| Formula | Case | Method | Remark | Result |
|---|---|---|---|---|
| a free-standing (101) film of 6 cation layers cut from anatase (I41/amd) TiO2 | 2×1 cell, bare, doped with 2 Lu for Ti and 1 O vacancy per 39 Å² cell, dopants in the middle layers | r2SCAN+rVV10 | not checked against measurements | mean change on doping in the bond vectors of cation layer 1 (counted from the surface, mean of both faces) 0.04 Å; mean change on doping in the bond vectors of cation layer 2 (counted from the surface, mean of both faces) 0.15 Å; mean change on doping in the bond vectors of cation layer 3 (counted from the surface, mean of both faces) 0.47 Å |
| isolated slab with 6 metal-atom layers built from bulk P21/c ZrO2 in the (001) orientation | (2×1) slab cell, clean, 1 Al-for-Zr and 1 F-for-O substitutions per 54 Å² surface unit cell, dopants in the surface cation plane | r2SCAN+rVV10 | not checked against measurements | mean change on doping in the bond vectors of cation layer 1 (counted from the face near the dopants) 0.51 Å; mean change on doping in the bond vectors of cation layer 2 (counted from the face near the dopants) 0.22 Å; mean change on doping in the bond vectors of cation layer 3 (counted from the face near the dopants) 0.05 Å; mean change on doping in the bond vectors of cation layer 4 (counted from the face near the dopants) 0.02 Å; mean change on doping in the bond vectors of cation layer 5 (counted from the face near the dopants) 0.01 Å; mean change on doping in the bond vectors of cation layer 6 (counted from the face near the dopants) 0.01 Å |
| a free-standing (001) film of 6 cation layers cut from monoclinic (P21/c) ZrO2 | 2×1 cell, bare, doped with 1 Be for Zr and 1 O vacancy per 54 Å² cell, dopants in the outermost cation layer | r2SCAN+rVV10 | not checked against measurements | mean change on doping in the bond vectors of cation layer 1 (counted from the face near the dopants) 0.50 Å; mean change on doping in the bond vectors of cation layer 2 (counted from the face near the dopants) 0.10 Å; mean change on doping in the bond vectors of cation layer 3 (counted from the face near the dopants) 0.03 Å; mean change on doping in the bond vectors of cation layer 4 (counted from the face near the dopants) 0.01 Å; mean change on doping in the bond vectors of cation layer 5 (counted from the face near the dopants) 0.01 Å; mean change on doping in the bond vectors of cation layer 6 (counted from the face near the dopants) 0.00 Å |
| Pca2_1 Hf0.5Zr0.5O2 (001) slab in vacuum (6 cation layers) | polarization along c, alternating Hf and Zr planes, 1×2 surface cell, 2 × (OH⁻ on +P, H⁺ on −P), 1 Zn on Hf sites and 1 O vacancy per 53 Å² cell, dopants mid-film | r2SCAN+rVV10 | not checked against measurements; the doped film is only metastable | mean change on doping in the bond vectors of cation layer 1 (counted from the polarization's positive face) 0.51 Å; mean change on doping in the bond vectors of cation layer 2 (counted from the polarization's positive face) 0.46 Å; mean change on doping in the bond vectors of cation layer 3 (counted from the polarization's positive face) 0.27 Å; mean change on doping in the bond vectors of cation layer 4 (counted from the polarization's positive face) 0.07 Å; mean change on doping in the bond vectors of cation layer 5 (counted from the polarization's positive face) 0.03 Å; mean change on doping in the bond vectors of cation layer 6 (counted from the polarization's positive face) 0.01 Å |
| a free-standing (111) film of 6 cation layers cut from polar orthorhombic (Pca21) Hf0.5Zr0.5O2 | polar axis c, Hf and Zr in alternate planes, with 1 × (OH⁻ added on the positive face and H⁺ added on the negative face), doped with 1 La for Hf and 1 interstitial H per 45 Å² cell, dopants in the outermost cation layer at the polarization's negative face | r2SCAN+rVV10 | not checked against measurements | mean change on doping in the bond vectors of cation layer 1 (counted from the polarization's positive face) 0.00 Å; mean change on doping in the bond vectors of cation layer 2 (counted from the polarization's positive face) 0.00 Å; mean change on doping in the bond vectors of cation layer 3 (counted from the polarization's positive face) 0.00 Å; mean change on doping in the bond vectors of cation layer 4 (counted from the polarization's positive face) 0.01 Å; mean change on doping in the bond vectors of cation layer 5 (counted from the polarization's positive face) 0.08 Å; mean change on doping in the bond vectors of cation layer 6 (counted from the polarization's positive face) 0.35 Å |
| freestanding (101)-oriented tetragonal ZrO2 (P42/nmc) thin film with a thickness of 6 cation layers | indexing cell 3.6 × 3.6 × 5.2 Å, adsorbates: none, defects per 45 Å² cell: 1 Ba_Zr and 1 V_O, dopant location: middle layers | r2SCAN+rVV10 | not checked against measurements; includes the doped film's leaving its phase | mean change on doping in the bond vectors of cation layer 1 (counted from the surface, mean of both faces) 0.33 Å; mean change on doping in the bond vectors of cation layer 2 (counted from the surface, mean of both faces) 0.35 Å; mean change on doping in the bond vectors of cation layer 3 (counted from the surface, mean of both faces) 0.49 Å |
| isolated slab with 6 metal-atom layers built from bulk P21/c Hf0.5Zr0.5O2 in the (111) orientation | Hf and Zr in alternate planes, bare, doped with 1 Ti for Hf per 49 Å² cell, dopants in the middle layers | r2SCAN+rVV10 | not checked against measurements | mean change on doping in the bond vectors of cation layer 1 (counted from the surface, mean of both faces) 0.01 Å; mean change on doping in the bond vectors of cation layer 2 (counted from the surface, mean of both faces) 0.03 Å; mean change on doping in the bond vectors of cation layer 3 (counted from the surface, mean of both faces) 0.05 Å |
| unsupported (0001) slab of corundum-type α-Al2O3 (space group R-3c) containing 7 cation layers | Miller indices for a 4.8 × 4.8 × 13.0 Å cell, 2×2 supercell, unpassivated, 2 Ca_Al + 1 V_O per 78 Å² cell, dopants in the surface cation layer | r2SCAN+rVV10 | not checked against measurements | mean change on doping in the bond vectors of cation layer 1 (counted from the face near the dopants) 1.22 Å; mean change on doping in the bond vectors of cation layer 2 (counted from the face near the dopants) 0.63 Å; mean change on doping in the bond vectors of cation layer 3 (counted from the face near the dopants) 0.10 Å; mean change on doping in the bond vectors of cation layer 4 (counted from the face near the dopants) 0.03 Å; mean change on doping in the bond vectors of cation layer 5 (counted from the face near the dopants) 0.01 Å; mean change on doping in the bond vectors of cation layer 6 (counted from the face near the dopants) 0.00 Å |